DFT results

formula; symmetry; case; functional; remark; result
orthorhombic SnZnPAs; #24; -; revTPSS; doubtful: it includes the strain energy of another functional's geometry; formation energy from the elements -0.14 eV/atom
tetragonal CdIrCa2C; #123; in the Ca2IrAgC lattice; LDA; -; DOS near EF (about ±0.2 eV) 0.440 states/eV per atom
tetragonal CdCa4As; #123; -; PBEsol; -; "resistivity–mean free path product in the basal plane 23.76 10⁻¹⁶ Ω m²; ρλ along the c-axis 71.94 10⁻¹⁶ Ω m²; νH 0.296"
tetragonal GaK2H5; #123; -; HISS; -; electron band mass 0.41 m0